Simulation summary

crystal & symmetry & functional & enthalpy of formation [eV/atom] \\
\hline
Lu2PdN2 & P4/nmm & r²SCAN & -1.6 \\